First-principles data

[r2SCAN] CuCd₂MgO₄ [Cmmm, no. 65]: calculated electronic band gap = 0.8 eV
[revTPSS] SiAsS [P1̄, no. 2], atomically thin sheet, 4 layers (remark: doubtful: the cell may not be fully relaxed): hole eff. mass (directional harmonic avg.) = 1.660 m_e